tetragonal ThSiO$_4$ in I4$_1$/amd by Slack's formula on r2SCAN's elastic constants -> Slack-model lattice thermal conductivity κ$_L$ at 300 K 3.8 W/m-K
hexagonal RhCuO$_2$ in P6$_3$/mmc by Slack's formula on r2SCAN's elastic constants -> Slack-model lattice thermal conductivity κ$_L$ at 300 K 2.7 W/m-K
monoclinic LiSi$_6$As$_3$ in Cc by Slack's formula on r2SCAN's elastic constants -> Slack-model lattice thermal conductivity κ$_L$ at 300 K 6.6 W/m-K
tetragonal CsBrF in I4/mmm by Slack's formula on r2SCAN's elastic constants -> Slack-model lattice thermal conductivity κ$_L$ at 300 K 0.6 W/m-K
Li2NiO2 in P-3m1 by Slack's formula on r2SCAN's elastic constants -> Slack-model lattice thermal conductivity κ$_L$ at 300 K 26.7 W/m-K
rhombohedral AlGaCaAs$_2$ in R3m by Slack's formula on r2SCAN+rVV10's elastic constants -> Slack-model lattice thermal conductivity κ$_L$ at 300 K 6.8 W/m-K
Rb2Pd3Te4 in Fddd by Slack's formula on r2SCAN's elastic constants -> Slack-model lattice thermal conductivity κ$_L$ at 300 K 0.3 W/m-K
LaHoO2Te in I4mm by Slack's formula on r2SCAN's elastic constants -> Slack-model lattice thermal conductivity κ$_L$ at 300 K 3.4 W/m-K
monoclinic XeIBr in P2$_1$/c by Slack's formula on r2SCAN+rVV10's elastic constants -> Slack-model lattice thermal conductivity κ$_L$ at 300 K 0.1 W/m-K
tetragonal Ac$_2$La$_4$O$_6$Te$_3$ in I4/mmm by Slack's formula on PBEsol's elastic constants -> Slack-model lattice thermal conductivity κ$_L$ at 300 K 2.8 W/m-K
DyScOS2 in P4/nmm by Slack's formula on r2SCAN's elastic constants -> Slack-model lattice thermal conductivity κ$_L$ at 300 K 4.7 W/m-K
orthorhombic PtGeS in Pmn2$_1$ by Slack's formula on r2SCAN's elastic constants -> Slack-model lattice thermal conductivity κ$_L$ at 300 K 13.0 W/m-K
monoclinic LaSrBr$_5$ in P2$_1$/c by Slack's formula on r2SCAN's elastic constants -> Slack-model lattice thermal conductivity κ$_L$ at 300 K 0.5 W/m-K
rhombohedral InBaPF in R-3m by Slack's formula on r2SCAN's elastic constants -> Slack-model lattice thermal conductivity κ$_L$ at 300 K 5.2 W/m-K
orthorhombic PaLaN$_2$Se in Amm2 by Slack's formula on r2SCAN+rVV10's elastic constants -> Slack-model lattice thermal conductivity κ$_L$ at 300 K 6.6 W/m-K
triclinic Re$_7$Sr$_4$O$_{28}$Cl in P1 by Slack's formula on r2SCAN's elastic constants -> Slack-model lattice thermal conductivity κ$_L$ at 300 K 0.2 W/m-K